r2SCAN meta-GGA gives an In atom (bonded to 6 O at 2.11 to 2.61 Å) in low-density non-crystalline InGaZnO4 (mass density 4.75 g/cm³) (defect-free, quenched sample 8) (remark: such values missed their lab check, which had only other elements; a learned potential made the glass) a ¹¹⁵In quadrupolar coupling constant C_Q of 287 MHz and a quadrupolar asymmetry of 0.46.